At the GGA-PBE level, tetragonal HfWO5 [I4mm, no. 107] (remark: doubtful) shows a hole effective mass (harmonic mean over directions) of 1.620 m₀.